First-principles data

## LuCuCdZnTe4 (space group R3m, rhombohedral), carriers: electrons
HSE06 with spin-orbit coupling where it matters, at 300 K results
electron density-of-states effective mass (HSE06): 1.83 m0

## magnesium thioindate (space group R-3m, rhombohedral)
HSE06 with spin-orbit coupling where it matters, at 300 K results
electron density-of-states effective mass (HSE06): 0.75 m0